Ba₃CaMg₂ intermetallic (P4/mmm, #123) was studied in PET-OMAD-S (machine-learned potential), where its enthalpy of formation equals -0.02 eV per atom.
Within WC, ZrRh₂Pd intermetallic (P4/mmm, #123) is found to have an enthalpy of formation of -0.71 eV per atom.